DFT results

Task: estimate the r²SCAN-D4/SMD//B3LYP-D4 result for the aqueous cleavage of the Si-Ge bond of Si(GeH3)(OH)2-GeH3 (a cluster model of SiGe) by HO2⁻ (keeping its O-O bond) (3 further explicit waters, etchant at 1 mol/L, associative path) (remark: this method missed its lab check; ωB97M-V's barriers for Ge and SiGe are far above those from measured etch rates).
Answer: Gibbs energy barrier at 25 °C (largest rise from the reactants or any minimum reached first) 39.2 kJ/mol and log10 of the Eyring rate per bond in s⁻¹ (25 °C, 1 mol/L of etchant) 5.9

Q: What does r²SCAN ΔSCF on r²SCAN+rVV10 geometries give for a Hf atom (in C2H7HfO2; bonded to H and 2 O, and to 2 O of the surface) of the adsorbed product of the step O-Hf(OMe)3* → O-HfH(OMe)2* + H2C=O (earlier: Hf(OMe)4 monomer binds at O-H and loses OMe as MeOH) on α-cristobalite SiO2(101) with 4.9 single silanols per nm² (coverage 0.61 per nm²) (remark: not checked against measurements; the product may have lower forms; less sure for a transition metal in a compound)?
A: The core-level Hf 4f7/2 binding-energy shift (relative to Hf bonded to 4 O in gaseous Hf(OMe)4) is 0.78 eV, the initial-state part of the Hf 4f7/2 shift (relative to Hf bonded to 4 O in gaseous Hf(OMe)4) is 1.44 eV and the final-state (screening) part of the Hf 4f7/2 shift (relative to Hf bonded to 4 O in gaseous Hf(OMe)4) is -0.66 eV.

Q: What does harmonic transition-state theory on rev-vdW-DF2 give for cyclo[CH(O)CHCHCHCHCH]* + * → cyclo[CCHCH(O)CHCHCH]* + H* over Mo(321) (remark: this method missed its lab check on barriers)?
A: The log10 of the forward rate constant in s⁻¹ (200 °C) is 2.6, the log10 of the forward rate constant in s⁻¹ (300 °C) is 4.4, the log10 of the forward rate constant in s⁻¹ (400 °C) is 5.7 and the log10 of the backward rate constant in s⁻¹ (300 °C, per site at unit coverages) is 2.6.

Task: estimate the r²SCAN ΔSCF on r²SCAN+rVV10 geometries result for an O atom (bonded to C and Ti, and to Al of the surface) of intact adsorbed Ti(OMe)4 on amorphous Al2O3 with 7.2 OH per nm² (coverage 0.90 per nm²) (remark: its lab check passed, but had no case like this; one small patch, and a learned potential made the glass; the surface is metastable, as it has a lower form).
Answer: core-level O 1s binding energy (from the vacuum level of the adsorbate-free surface, calibrated to one measured line) 537.60 eV, core-level O 1s binding-energy shift (relative to the substrate's own line) 1.57 eV, initial-state part of the O 1s shift (relative to the substrate's own line) 1.57 eV and final-state (screening) part of the O 1s shift (relative to the substrate's own line) 0.00 eV

Task: estimate the HISS result for Se on O's site in InGaZnO4 (P2/m) (with its cations ordered, on the O site with 1 Ga + 3 In neighbours at a mean 2.15 Å, net spin 1 μB at charge +3 and 0 μB at charge +2, in a metastable form at charge +2) (remark: it has rearranged away from the named sites; one charge is never the lowest (negative U); an unsure charge correction; one vibration describes it poorly; such barriers missed their lab check, and real ones can be far lower).
Answer: classical capture barrier from the configuration-coordinate curves (electron capture at charge +3) 0.24 eV, Marcus capture barrier (electron capture at charge +3) 0.36 eV, classical capture barrier from the configuration-coordinate curves (hole capture at charge +2) 0.00 eV and Marcus capture barrier (hole capture at charge +2) 0.03 eV

Task: estimate the r²SCAN-D4//ωB97X-D3(BJ) result for the gas-phase dissociation WCl5(SMe2) → WCl5 + Me2S (remark: not checked against measurements).
Answer: bond dissociation energy at 0 K 0.97 eV

Q: What does r²SCAN give for the hydrogen interstitial adjacent to fluorine on the oxygen site (H_i–F_O) in baddeleyite-type HfO2 (O site with Hf coordination number 3 and average bond distance 2.08 Å, supercell moment 0 μB for charge +2, 1 μB for charge +1) (remark: one charge is never the lowest (negative U); the pair isn't bound at some charges; such values missed their lab check)?
A: The relaxation energy (charge +2, from the geometry of charge +1) is 0.74 eV, the Huang Rhys factor (charge +2, from the geometry of charge +1) is 17, the effective phonon energy (charge +2, along the +2/+1 configuration coordinate) is 33 meV and the effective phonon energy (charge +1, along the +2/+1 configuration coordinate) is 20 meV.

Q: What does RPBE//r²SCAN+rVV10 give for the etch step (*N)3Si(NH2) + H2O(g) → (*N)3Si(OH) + NH3(g) (H2O replacing NH2) on NH2/NH-terminated a-Si3N4 (4.3 NH2 nm⁻², 4.3 NH nm⁻²) (Si site with initial Si-N bond lengths of 1.72, 1.75, 1.77 and 1.77 Å, cleavage of the 1.72 Å bond, 1.16 nm² surface cell) (remark: r2SCAN+rVV10 missed its lab check on barriers; its edge-sharing tetrahedra may be unusually reactive; one patch of a glass that a learned potential made; one site of one small amorphous model; the surface is metastable, as it has a lower form)?
A: The activation barrier (from the adsorbed state) is 1.65 eV, the transition-state energy (relative to the separated reactants) is 1.39 eV and the reverse barrier (from the adsorbed products) is 1.98 eV.

Task: estimate the HSE06 result for Hf0.5Zr0.5O2:Yb (Pca2₁, 12.5% cation-site substitution, 3.12% of O sites vacant for charge balance) (no applied stress, random alloy modelled by one Hf14Zr14Yb4O62 SQS, single-domain, axis convention: 1 the longest axis, 3 parallel to P on the fluorite-referenced branch) (remark: not checked against measurements).
Answer: elastic constant C11 322 GPa, elastic constant C22 391 GPa, elastic constant C33 394 GPa, elastic constant C23 131 GPa, elastic constant C13 102 GPa and elastic constant C12 134 GPa

Q: What does DD-PBE0 on HSE06 geometries give for a substitutional zinc impurity adjacent to a substitutional gallium impurity (Zn_Si–Ga_Si) in Si (charge 0, spin 1/2, about Cs symmetry, nucleus: Zn with 3 Si at 2.32 to 2.40 Å, part of the defect, 2.39 Å from the atom with the most spin) (remark: probably depends on the cell's size)?
A: The quadrupole coupling eQVzz/h of ⁶⁷Zn is 56.9 MHz and the net spin on the atom (in its Voronoi cell) is 0.080 electrons.

Q: What does LAK on r²SCAN geometries give for an O atom (bonded to 2 In and 2 Zn; 3.37 Å from the defect) at interstitial H (charge -1; as H on metal; nearest metals Zn at 1.7 Å, In at 1.8 Å, In at 3.1 Å, Zn at 3.1 Å and In at 3.3 Å) in indium zinc oxide (amorphous, 1 In per 1 Zn) (remark: such values missed their lab check; a learned potential made the glass; usually not the lowest form at this charge; includes a lasting rearrangement of the glass; the sign means little, as η is near 1)?
A: The quadrupole coupling C_Q of ¹⁷O is 3.09 MHz.

Task: estimate the r²SCAN on r²SCAN+rVV10 geometries result for an I atom (bonded to Hf, and to 3 Cu of the surface; one of 2 alike) of intact adsorbed HfI4 on Cu(111) (clean surface) (surface coverage 1.14 nm⁻²).
Answer: Bader charge of I (ground state) -0.45 e, Bader charge of I (with the core hole, counting its charge) -0.02 e and adsorbate's gain of Bader electrons with the core hole (which overstates the charge transfer) 0.72

Q: What does scalar-relativistic r²SCAN give for a pair of neutral P and Ge atoms in vacuum (lowest electronic state found, unrestricted calculation)?
A: The net number of unpaired spins (0.2 Å apart) is 3, the net number of unpaired spins (0.25 Å apart) is 3, the net number of unpaired spins (0.3 Å apart) is 3, the net number of unpaired spins (0.35 Å apart) is 3, the net number of unpaired spins (0.4 Å apart) is 3 and the net number of unpaired spins (0.45 Å apart) is 1.

Task: estimate the r²SCAN result for the recoil ejection of H from the surface of Ru(0001), with a full layer of H in fcc hollows (kick along the outward normal to the H atom, which has 3 H-Ru bonds to the surface and is outermost, 1.01 nm² cell at 0 K).
Answer: mean length of its H-Ru bonds to the surface (before the kick) 1.87 Å, Bader charge of the kicked H (before the kick) -0.21 e and mean Bader charge of the Ru bonded to it (before the kick) 0.18 e

Task: estimate the HSE06 result for the hydrogen interstitial adjacent to the fluorine interstitial (H_i–F_i) in monoclinic ZrO2 (P21/c, no. 14) (charge +1, spin 1/2, about C1 symmetry, nucleus: Zr with 7 O at 2.05 to 2.28 Å, 4.29 Å from the atom with the most spin) (remark: the isotropic part lacks core polarization).
Answer: axial ⁹¹Zr hyperfine coupling b (A∥ = a + 2b) -2.80 MHz

Q: What does PBEsol + Boltzmann transport give for Pmmn Cu3Al(100) with a flat, clean surface (92 Å² surface cell, with the a axis shorter than b) (remark: the same calculation in r2SCAN missed its lab check on pure metals)?
A: The diffuseness 1 - p of electron scattering (share of drift momentum lost, 0 if specular) is 0.100, the added resistivity times thickness per surface of a thick film (averaged over current directions) is 1.61 μΩ cm nm, the added resistivity times thickness per surface of a thick film (current along [001]) is 1.24 μΩ cm nm, the added resistivity times thickness per surface of a thick film (current along [010]) is 1.99 μΩ cm nm, the diffuseness 1 - p of electron scattering (share of drift momentum lost, 0 if specular) (before relaxation) is 0.103 and the added resistivity times thickness per surface of a thick film (if it were fully diffuse) is 16.14 μΩ cm nm.